{"compound": "WAs2", "space_group": "I4/mmm, No. 139", "method": "DFT (PBEsol)", "formation energy from the elements [eV per atom]": 0.18}
{"compound": "NdYLu2O6", "space_group": "R32, No. 155", "method": "DFT (PBEsol)", "formation energy from the elements [eV per atom]": -3.55}
{"compound": "Zr3GeO8", "space_group": "I-42m, No. 121", "method": "MACE-MPA-0 (machine-learned potential)", "formation energy from the elements [eV per atom]": -3.10}
{"compound": "Cu2PbGeSe4", "space_group": "I-4, No. 82", "method": "DFT-LDA", "remark": "doubtful: it includes the strain energy of another functional's geometry", "formation energy from the elements [eV per atom]": -0.13}
{"compound": "FeCoPt2", "space_group": "Fm-3m, No. 225", "method": "DFT (PBE)", "remark": "not the ground state; doubtful: it includes the strain energy of another functional's geometry", "formation energy from the elements [eV per atom]": 0.03}
{"compound": "YReFe2Si2", "space_group": "Cmmm", "method": "PET-OMat-S (machine-learned potential)", "formation energy from the elements [eV per atom]": -0.47}
{"compound": "Al2NP", "space_group": "P3m1, No. 156", "method": "DFT (r2SCAN)", "remark": "doubtful: it includes the strain energy of another functional's geometry", "formation energy from the elements [eV per atom]": -0.87}
{"compound": "TaBiV2O10", "space_group": "Pm, No. 6", "method": "DFT-LDA", "formation energy from the elements [eV per atom]": -2.27}
{"compound": "SiGe", "space_group": "I-4m2", "method": "SCAN", "formation energy from the elements [eV per atom]": 0.42}
{"compound": "TiPtSi4", "space_group": "R-3m", "method": "DFT-LDA", "remark": "doubtful: it includes the strain energy of another functional's geometry", "formation energy from the elements [eV per atom]": -0.42}
{"compound": "Pb2TiHfO6", "space_group": "P4/mmm, No. 123", "method": "DFT (PBE)", "formation energy from the elements [eV per atom]": -2.35}
{"compound": "MoCoNi", "space_group": "I4mm, No. 107", "method": "MACE-MPA-0 (machine-learned potential)", "formation energy from the elements [eV per atom]": 0.08}
{"compound": "SmTe", "space_group": "P6_3/mmc, No. 194", "system": "NiAs-type input structure", "method": "DFT-LDA", "formation energy from the elements [eV per atom]": -1.59}
{"compound": "MoReTe4", "space_group": "Cm, No. 8", "method": "r2SCAN+rVV10", "remark": "doubtful: it includes the strain energy of another functional's geometry", "formation energy from the elements [eV per atom]": -0.07}
{"compound": "B3SbN2As2", "space_group": "P3m1, No. 156", "method": "AM05", "remark": "doubtful: it includes the strain energy of another functional's geometry", "formation energy from the elements [eV per atom]": 0.25}
{"compound": "TaNbRe2", "space_group": "C2/m, No. 12", "method": "DFT (r2SCAN)", "formation energy from the elements [eV per atom]": -0.23}
{"compound": "WMo", "space_group": "Cmmm, No. 65", "method": "MACE-MPA-0 (machine-learned potential)", "formation energy from the elements [eV per atom]": 0.00}
{"compound": "TlGaPAs", "space_group": "Ima2", "method": "MACE-MPA-0 (machine-learned potential)", "formation energy from the elements [eV per atom]": -0.08}
{"compound": "CrFeAs", "space_group": "P-62m, No. 189", "method": "DFT (PBE)", "remark": "not the ground state", "formation energy from the elements [eV per atom]": -0.09}
{"compound": "Ni2As2S3Se3", "space_group": "R3, No. 146", "method": "rev-vdW-DF2", "remark": "doubtful: the cell's symmetry or starting geometry may have kept it from a lower structure", "formation energy from the elements [eV per atom]": -0.16}
{"compound": "Sc2GaAlO6", "space_group": "P-6m2, No. 187", "method": "MACE-MPA-0 (machine-learned potential)", "formation energy from the elements [eV per atom]": -3.13}
{"compound": "NbW3CN3", "space_group": "P3m1", "method": "DFT (r2SCAN)", "remark": "doubtful: it includes the strain energy of another functional's geometry", "formation energy from the elements [eV per atom]": -0.43}
{"compound": "L12 MnNi3", "space_group": "Pm-3m", "method": "DFT (r2SCAN)", "formation energy from the elements [eV per atom]": -0.21}
{"compound": "BaPbZr2O6", "space_group": "Pmm2, No. 25", "method": "DFT (PBEsol)", "remark": "doubtful: it includes the strain energy of another functional's geometry", "formation energy from the elements [eV per atom]": -2.95}
{"compound": "Al2PBi", "space_group": "R3m", "method": "PET-OMat-S (machine-learned potential)", "formation energy from the elements [eV per atom]": -0.13}
{"compound": "LaGe2", "space_group": "I4/mmm, No. 139", "method": "PET-OMat-S (machine-learned potential)", "formation energy from the elements [eV per atom]": -0.47}
{"compound": "ZrSSe", "space_group": "P2/m, No. 10", "method": "optB88-vdW", "formation energy from the elements [eV per atom]": -1.71}
{"compound": "FeCo6Pt", "space_group": "P4/mmm, No. 123", "method": "DFT (PBE)", "remark": "doubtful: it includes the strain energy of another functional's geometry", "formation energy from the elements [eV per atom]": 0.00}
{"compound": "In2NP", "space_group": "P-3m1, No. 164", "method": "rev-vdW-DF2", "formation energy from the elements [eV per atom]": 0.36}
{"compound": "NiCuAl2", "space_group": "P4/mmm, No. 123", "method": "DFT (r2SCAN)", "formation energy from the elements [eV per atom]": -0.47}
{"compound": "CdInGaTe4", "space_group": "P222", "method": "DFT (r2SCAN)", "formation energy from the elements [eV per atom]": -0.48}
{"compound": "NbCoSi", "space_group": "P-62m, No. 189", "method": "DFT (PBEsol)", "formation energy from the elements [eV per atom]": -0.71}